Formula	Symmetry	Method	Result
rhombohedral Lu6MoO12	R-3	PBEsol0	lowest optical-branch frequency at the BZ center (negative for an imaginary mode) 82.52 cm⁻¹
CdPbAs2 (cadmium lead arsenide)	I-42d	PET-MAD-S 1.6 (machine-learned potential)	lowest optical-branch frequency at the BZ center (negative for an imaginary mode) 39.79 cm⁻¹
intermetallic Fe3Pd	Pmmn	PET-OMat-S (machine-learned potential)	lowest optical-branch frequency at the BZ center (negative for an imaginary mode) 26.93 cm⁻¹
intermetallic PtPd15	P-6m2	SevenNet-l3i5 (machine-learned potential)	lowest optical-branch frequency at the BZ center (negative for an imaginary mode) 58.19 cm⁻¹
Ga4BP5	I-4m2	MACE-MPA-0 (machine-learned potential)	lowest optical-branch frequency at the BZ center (negative for an imaginary mode) 73.42 cm⁻¹
IrNi5CuPd	Immm	MACE-MPA-0 (machine-learned potential)	lowest optical-branch frequency at the BZ center (negative for an imaginary mode) 79.49 cm⁻¹
Hf3Ir2PdGaAl2	Amm2	PET-MAD-S 1.6 (machine-learned potential)	lowest optical-branch frequency at the BZ center (negative for an imaginary mode) 104.0 cm⁻¹
AgIn4	R-3m	PBEsol	lowest optical-branch frequency at the BZ center (negative for an imaginary mode) 17.54 cm⁻¹
NiRhTe (nickel rhodium telluride)	F-43m	SevenNet-l3i5 (machine-learned potential)	lowest optical-branch frequency at the BZ center (negative for an imaginary mode) 105.8 cm⁻¹
intermetallic Ti2V3Cu	R-3m	HSEsol	lowest optical-branch frequency at the BZ center (negative for an imaginary mode) 113.8 cm⁻¹
Pd4PtNi5	C2/m	SevenNet-0 (machine-learned potential)	lowest optical-branch frequency at the BZ center (negative for an imaginary mode) 40.48 cm⁻¹
SrGeBr6	Fm-3m	rev-vdW-DF2	lowest optical-branch frequency at the BZ center (negative for an imaginary mode) -44.39 cm⁻¹
Ga7AlTe2Se6	P3m1	PET-MAD-S 1.6+D3(BJ) (machine-learned potential)	lowest optical-branch frequency at the BZ center (negative for an imaginary mode) 12.54 cm⁻¹
Rb2SCl4	I4/mmm	PBEsol	lowest optical-branch frequency at the BZ center (negative for an imaginary mode) 33.50 cm⁻¹; direction-averaged optical dielectric constant 2.967; orientationally averaged refractive index in the long-wavelength limit 1.723; birefringence n∥ − n⊥ relative to the optic axis -0.303
intermetallic LiNbPtZn	F-43m	PET-OMat-S (machine-learned potential)	lowest optical-branch frequency at the BZ center (negative for an imaginary mode) 170.1 cm⁻¹
Ga5P2As2Sb	C2	PBEsol	lowest optical-branch frequency at the BZ center (negative for an imaginary mode) 82.06 cm⁻¹